Computed values

Formula	Case	Theory	Remark	Result
H2S on alpha-cristobalite SiO2(101) bearing 4.9 surface NH2 groups per nm²	molecularly adsorbed at 0.61 per nm²	r2SCAN+rVV10	the surface is metastable, as it has a lower form	total Bader charge summed over the adsorbate atoms, net of nuclear charge -0.02 e; adsorption-induced change in vacuum level, ΔE_vac 0.35 eV
gas-phase dissociation BCl(PH3)⁻ (rearranged) → B(PH3) + Cl⁻	-	ωB97M-V//ωB97X-D3(BJ)	not checked against measurements; a ground state's spin is unsure	D(0 K) 4.37 eV